Computed values

unsupported 8-cation-layer (011) slab cleaved from ferroelectric o-Hf0.5Zr0.5O2 (Pca21), polarization along the c axis, alternating Hf/Zr layers, coverage of 3 H2O per 37 Å² on each surface
functional: one-shot HSE06 on r²SCAN+rVV10 orbitals and geometries
remark: not checked against measurements; the bare film is only metastable; sensitive to the arrangement of H
Δ(E_vac − E_VBM) relative to the bare film (bulk VBM, mean of the two faces): 0.42 eV

Ge(100)-(2×1) with the dangling bond of every dimer atom saturated by one H, surface Ge atom (bonded to H and 2 Ge, and to Mo of the adsorbate; 0.1 Å above the adsorbate-free surface's top heavy atom) beside reacted MoO2Cl2 (inserted into a surface Ge-Ge bond), at a coverage of 0.78/nm²
functional: r²SCAN ΔSCF on r²SCAN+rVV10 geometries
remark: its lab check passed, but had no case like this; a 3p hole stands in for the 3d one; other products may be lower
Ge 3d5/2 core-level binding energy (CLBE, from the surface's pre-adsorption vacuum level, aligned to one measured peak): 33.62 eV
Ge 3d5/2 chemical shift referenced to the substrate's own Ge 3d5/2 line: -0.04 eV
Ge 3d5/2 initial-state shift vs. the substrate line: -0.23 eV
relaxation contribution to the Ge 3d5/2 chemical shift with respect to the substrate peak: 0.19 eV

a shorted capacitor of polar (Pca21) Hf0.5Zr0.5O2 (001) between Ti-ended TiN(111) electrodes, 8 cation planes thick, ordered alloy, rock-salt TiN strained to fit the film, abrupt single-domain model, polarization counted from cubic fluorite, with W in place of all the outermost cations and 1 O added for each outermost cation at its top interface, polarized toward the top interface
functional: TASK on r²SCAN+rVV10 geometries
remark: not checked against measurements; sensitive to spin; the reference film became distorted at an interface
change in conduction band offset at the top electrode relative to the stoichiometric interface: 2.11 eV

hexagonal 4H-SiC(11-20), initially bare, with H adsorbed at 18.6 per nm², surface unit cell of 1.07 nm²
functional: r²SCAN+rVV10
remark: a rebuilt layer, which a real surface needn't reach; this method missed its lab check on level shifts
shift of the vacuum level from the unmodified surface, relative to the potential deep in the slab: -0.85 eV

zinc oxide, H_i-Sn_Zn complex, overall spin moment 0 μB when the defect charge is +3, 1 μB when it is +2, metastable arrangement when it is +3
functional: r²SCAN + one-dimensional multiphonon theory with HSE06 coupling
remark: one charge is never the lowest (negative U); the pair isn't bound at some charges; one vibration describes it poorly; from an extrapolated curve; near or past the s-wave limit, so it only shows fast capture; such values missed their lab check badly, and real capture can be far faster
direct multiphonon electron capture cross-section at 300 K, charge state +3: 1.7e-11 cm²

*CH3CH(CH3)C(CH3)CH3 → *CH3C(CH3)C(CH3)CH3 + *H on the Al/Ru-terminated RuAl(110) facet
functional: optB88-vdW//rev-vdW-DF2
remark: not checked against measurements
energy of reaction with all species adsorbed separately: -0.61 eV

Al(CH3)2Cl on Al/Ir-terminated IrAl(110) with 2.9 preadsorbed PF3 per nm², 1.02 nm² surface supercell
functional: r²SCAN+rVV10//rev-vdW-DF2
remark: the same calculation in rev-vdW-DF2 missed its lab check on clean surfaces; a bond is so stretched that an adsorbate may be little more than its pieces; it may split as it lands
binding energy to the surface (negative if bound): -2.02 eV
change in adsorbate binding energy from the clean surface (positive = weakened, negative = strengthened): 0.19 eV

H_i defect in amorphous In-Si oxide, cation ratio In:Si = 14:1, 152-atom cell, configuration 2
functional: DD-PBE0 + transition-state theory with r²SCAN prefactors
remark: a learned potential made the glass; the activation energy is too high, to judge by measurements on In-Ga-Zn oxides
activation energy E_a for diffusion of the defect with charge +1 between 100 and 400 °C: 1.09 eV
log10 D_0 (cm²/s), q = +1, 100–400 °C: -2.0

migration of the O atom from a deeper site toward the Al-terminated (110) surface of Al3Ti, 5.7 O/nm² adlayer (4 per cell), initial state: weakest-bound atom at its most stable site up to 2.15 Å deep, final state: at its most stable surface site, others adsorbed throughout
functional: r²SCAN+rVV10 on rescaled rev-vdW-DF2 geometries
remark: not checked against measurements; a lower minimum on the inner side makes the barrier from there higher; the highest saddle may be that of a move along the surface; the saddle leads to a state with another adatom moved; not the effective barrier, as the route passes a lower minimum that would trap the atom
transition-state energy relative to the initial state, excluding zero-point energy: 0.36 eV

a-Ga-Zn-O (cation ratio Ga:Zn = 1:2), Zn atom (bonded to 4 O; 3.54 Å from the defect) at interstitial H (charge -1; as H on metal; nearest metals Zn at 1.6 Å, Zn at 1.8 Å, Ga at 3.2 Å, Ga at 3.4 Å and Zn at 3.5 Å)
functional: HSE06 on r²SCAN geometries
remark: such values missed their lab check; a learned potential made the glass; usually not the lowest form at this charge; includes a lasting rearrangement of the glass
zinc-67 quadrupolar coupling C_Q: 21.6 MHz

Al7GaN8 (Cm), vanadium at the Al position, chemically ordered alloy, 4b site, 4 N neighbors, mean bond length 1.89 Å
functional: HSE06
d_NN(V–N) at q = -1: 2.04 angstrom
displacement of V from the lattice site in charge state -1: 0.07 angstrom

Si3H8* → SiH3SiH2SiH2* + H* on Si-terminated NbSi2(10-12) with 13.7 Si/nm² preadsorbed, 1.53 nm² surface supercell
functional: RPBE//rev-vdW-DF2
remark: the layer has a lower arrangement that the search missed; it binds differently on the clean surface
transition-state destabilisation relative to the clean surface, both energies referenced to the gas (positive = less stable): 1.25 eV

Ir(111)-(2×2)-O (θ = 1/4, fcc sites), surface Ir atom (bonded to 9 Ir, and to Si of the adsorbate; 1.2 Å below the adsorbate-free surface's top heavy atom) beside reacted SiBr4 (split into Br2Si (on Ir and O) and 2 × Br (on Ir)), at a coverage of 0.98/nm²
functional: r²SCAN on r²SCAN+rVV10 geometries
remark: other products may be lower
Q_Bader of Ir (ground state): -0.49 e
Bader charge on Ir in the core-hole state, including the charge of the hole: -0.62 e

aluminum antimonide (F-43m), primary knock-on aluminum atom, 144-atom simulation box at 0 K, individual trajectory at recoil energy 9.95 eV, 4 bonded Sb neighbours, impulse along [0.27 -0.77 1] at 48° to the direction towards one of them, Al atom 4.2 Å forward along the recoil axis and 1.1 Å off it
functional: PBEsol on r²SCAN geometries
remark: not checked against measurements
stored energy of the relaxed damage: 3.82 eV

Si52N56H16 model of Si-rich a-SiN:H with 13% hydrogen content, reaction Si-H + NH3 → Si-NH2 + H2 of one molecule with one Si-H bond, lowest of all such bonds tested
functional: PBE0-D3(BJ) on r²SCAN+rVV10 geometries
remark: the same calculation in r2SCAN+rVV10 missed its lab check on reaction energies; the glass is a bond-switching model
energy of reaction (referenced to the free gas and pristine glass, with the byproduct desorbed to the gas phase, negative when favorable): -0.79 eV

gaseous Ru(OAc)2, name: bis(acetato)ruthenium
functional: binary-encounter-Bethe (BEB) theory on G0W0 levels//ωB97X-D3(BJ)
remark: not checked against measurements
electron-impact ionization rate constant (Maxwellian EEDF, T_e = 2 eV): 5.9e-16 m³/s
electron-impact ionization rate constant (Maxwellian EEDF, T_e = 3 eV): 4.4e-15 m³/s
electron-impact ionization rate constant (Maxwellian EEDF, T_e = 5 eV): 2.8e-14 m³/s
electron-impact ionization rate constant (Maxwellian EEDF, T_e = 10 eV): 1.4e-13 m³/s